SiO2 (amorphous, surface OH: 4.1 nm⁻²), band of the Si-O stretch of O bonded to Hf and Si (mixed with the motion of the slab's own bonds; the lower in wavenumber of 2 such; one mode per cell) at the reacting site before the step O-H* + (O)2Hf(C5H5)(NMe2)* → (O)3Hf(C5H5)* + HNMe2 (earlier: HfCp(NMe2)3 binds at O-H and loses NMe2 as HNMe2, then the grafted group loses NMe2 as HNMe2 to another O-H), 1.5 nm² cell; rev-vdW-DF2 (remark: such values missed their lab check in r2SCAN+rVV10; one small patch, and a learned potential made the glass); harmonic normal-mode frequency: 928 cm^-1
hydroxylated m-HfO2(001) at a bridging OH coverage of 7.6 nm⁻², surface Hf atom (bonded to 6 O, and to O of the adsorbate; 1.1 Å below the adsorbate-free surface's top heavy atom) beside the adsorbed product of the step O-HfCl3* + H2O → O-HfCl2(OH)* + HCl (earlier: HfCl4 binds at O-H and loses Cl as HCl), coverage 0.95 per nm²; HSE06 ΔSCF on r²SCAN+rVV10 geometries (remark: its lab check passed, but had no case like this; the product may have lower forms; less sure for a transition metal in a compound); Hf 4f7/2 chemical shift referenced to the substrate's own Hf 4f7/2 line: 0.28 eV
reaction Ru(acac)3* + O* → Ru(CH3C(O)CHC(CH2)O)(acac)2* + OH* on Ru(10-15) precovered with 5.9 O per nm², 1.69 nm² cell, acac: acetylacetonate; RPBE//rev-vdW-DF2 (remark: the layer rearranges into a higher form than its reference, and a lower one may exist; the search may have missed a lower arrangement of the layer; the clean surface's cell may differ in width); change in apparent activation energy relative to the clean surface, both measured from the gas phase: 3.10 eV
single Co adatom on Cu(111) with 0.25 ML Mg substituted into the top layer; transition-state theory on PBEsol with r²SCAN+rVV10's prefactor (remark: not checked against measurements; the added element's arrangement is assumed; the prefactor is assumed, and may be tenfold off); adatom-surface atom exchange rate per path at 25 °C: 0.0090 s⁻¹; adatom-surface atom exchange rate per path at 100 °C: 8.3 s⁻¹; adatom-surface atom exchange rate per path at 250 °C: 20000 s⁻¹; adatom-surface atom exchange rate per path at 400 °C: 1.5e+06 s⁻¹
unsupported (010) nanosheet comprising 6 cationic layers of orthorhombic Pca21-ZrO2, polar axis c, with 2 H2O taken up on each face per 27 Å² cell; r²SCAN on r²SCAN+rVV10 geometries (remark: the same calculation in r2SCAN+rVV10 missed its lab check; the bare film is only metastable); total-energy change on adsorption per H2O added to the pristine slab (negative if stabilizing): -1.694 eV